Crystal & Symmetry & System & Method & Remark & CBM depth below vacuum [eV] & measured \\
\hline
SSeZn$_{2}$ & Pmc2$_{1}$ & (010) face, d$_{slab}$ = 6.8 Å & GGA-PBEsol & - & 3.93 & - \\
SnSi2Ge3 & I-4m2 & (100) surface, 8.1 Å film, hydrogen-capped & GGA-PBEsol & - & 3.56 & - \\
CdI2-type platinum diselenide & - & two-dimensional crystal, N = 2 layers & MS2 & - & 4.61 & - \\
InGa2P3 & Imm2 & (010) surface, 17.7 Å film & GGA-PBE & - & 4.31 & - \\
LiMgAs & F-43m & (110) surface, 4.4 Å film & GGA-PBE & - & 2.90 & - \\
MgGeO3 & C2/m & (001) surface, 5.7 Å film & GGA-PBE & - & 4.88 & - \\
AlCInTe & R3m & (11$\bar{2}$0) face, d$_{slab}$ = 7.1 Å & GGA-PBEsol & - & 4.22 & - \\
GeSe$_{2}$Sn & Pmc2$_{1}$ & two-dimensional crystal, N = 3 layers & PBE0@PBE & doubtful & 2.85 & - \\
As$_{2}$Ga$_{2}$InSb & P3m1 & (11$\bar{2}$0) face, d$_{slab}$ = 4.2 Å & DFT-LDA & - & 3.86 & - \\
BaCaGa$_{4}$P$_{4}$ & P$\bar{3}$m1 & (11$\bar{2}$0) face, d$_{slab}$ = 3.9 Å & revPBE & - & 2.12 & - \\
Cl$_{2}$HfP$_{2}$Zr & - & two-dimensional crystal & GGA-PBE & - & 4.62 & - \\
HfZrSe4 & C2/m & sheet, 2 layers & rev-vdW-DF2 & - & 5.34 & - \\
AsSSbTe$_{2}$ & R3m & two-dimensional crystal, 1L nanosheet & PBE+D3 & doubtful & 3.87 & - \\
AlGaInSb$_{3}$ & Imm2 & (100) face, d$_{slab}$ = 8.9 Å & PBE+D3 & - & 3.95 & - \\
AlBN$_{2}$ & R3m & (11$\bar{2}$0) face, d$_{slab}$ = 5.7 Å & GGA-PBE & - & 2.68 & - \\
HfS$_{4}$Zr & C2/m & two-dimensional crystal, N = 3 layers & r2SCAN+rVV10 & - & 5.36 & - \\
lead selenide (PbSe) & Cmcm & two-dimensional crystal, 1L nanosheet & DFT-LDA & - & 3.60 & PbSe (Fm-3m): electron affinity = 4.2 eV \\
AsGa$_{3}$Sb$_{2}$ & Imm2 & (100) face, d$_{slab}$ = 4.2 Å & WC & - & 3.68 & - \\
Ge3SSeTe & No. 8 & (010) surface plane, 4.0 Å film & RPBE & - & 3.81 & - \\
BaS$_{2}$Sn & - & thin film exposing the (010) face, around 12 angstroms thick, outermost barium swapped out for calcium & r2SCAN+rVV10 & - & 2.43 & - \\
2H-tin disulfide & P$\bar{3}$m1 & two-dimensional crystal, 1L nanosheet & HSE06@PBE & - & 4.91 & SnS2 (P-3m1): electron affinity = 4.2 eV \\
SnPtS2Se2 & Pm & sheet, 3 layers & GGA-PBEsol & doubtful & 5.33 & - \\
Al$_{2}$GaN$_{4}$Sc & Cm & (010) face, d$_{slab}$ = 8.1 Å & GGA-PBE & - & 2.78 & - \\
Bi$_{2}$GeTe$_{4}$ & - & neutral vacant Te site (next to 3 Bi) in a sheet, supercell size: 28 atoms & GGA-PBEsol & doubtful & 4.81 & - \\
carbon (C) & Fd$\bar{3}$m & (111) face, film thickness: 8.2 Å, termination: H & GGA-PBEsol & - & 0.85 & - \\
CaF2 & Pnma & (010) surface, 5.5 Å film & GGA-PBE & - & 1.76 & - \\
LiCuS & P42/mmc & (101) surface, 9.5 Å film & PBE+D3 & - & 2.31 & - \\
scandium oxide (Sc$_{2}$O$_{3}$) & R3m & (11$\bar{2}$0) face, d$_{slab}$ = 6.8 Å & GGA-PBEsol & - & 2.06 & - \\
Ga2SeS & P3m1 & sheet, 2 layers & PBEsol+D3(BJ) & doubtful & 3.62 & - \\
In$_{2}$N$_{3}$Y & Immm & (010) face, d$_{slab}$ = 4.8 Å & PBE0@PBE & - & 2.94 & - \\
AlGaNP & R3m & (11$\bar{2}$0) face, d$_{slab}$ = 6.9 Å & r²SCAN & - & 3.97 & - \\
WMoSe4 & Pmma & sheet, 1 layer & PBE+D3(BJ) & - & 3.66 & - \\